Crystal & Theory & Result \\
\hline
the Σ29 (730)[001] symmetric tilt grain boundary in rock-salt TiN & r2SCAN meta-GGA & shortest N–N interatomic distance 2.80 Å; minimum N-Ti distance 1.97 Å; shortest Ti–Ti interatomic distance 2.82 Å \\
Σ37 (43-70) twin boundary in WC-type TaN & r2SCAN meta-GGA & minimum N-N distance 2.53 Å; shortest N-Ta distance 2.04 Å; minimum Ta-Ta distance 2.76 Å \\